HSE gives Na2SrSnBr6 (R3, no. 146) (remark: without LO-TO splitting) a highest-frequency Γ mode without LO–TO splitting of 153 1/cm. r²SCAN gives Ga4N2PAs (P-42m, no. 111) (remark: without LO-TO splitting) a highest-frequency Γ mode without LO–TO splitting of 486 1/cm. EAM (force field) gives Mo2Ag2Cu (I4mm, no. 107) (at 12 gigapascals) (remark: doubtful: it relaxed to a cell whose proportions differ from the given one's by over 8%; without LO-TO splitting) a highest-frequency Γ mode without LO–TO splitting of 247 1/cm. PET-MAD-S 1.6 (machine-learned potential) gives TaAu5 (P-62m, no. 189) (remark: without LO-TO splitting) a highest-frequency Γ mode without LO–TO splitting of 152 1/cm. HSE predicts that ordered CaHf0.5Ti0.5Sb2 (P2/m, no. 10) (remark: without LO-TO splitting) has a highest-frequency Γ mode without LO–TO splitting of 221 1/cm. HISS gives YRu2Ge2 (I4/mmm) (on the lattice of CaRu2Ge2) (remark: without LO-TO splitting) a highest-frequency Γ mode without LO–TO splitting of 300 1/cm. GGA-PBEsol predicts that Cd9InSb2 (P-3m1) (remark: without LO-TO splitting) has a highest-frequency Γ mode without LO–TO splitting of 152 1/cm. PET-OMat-S (machine-learned potential) predicts that CoNi5 (Cmmm, no. 65) (fixed CoCu5 cell) (remark: without LO-TO splitting) has a highest-frequency Γ mode without LO–TO splitting of 236 1/cm.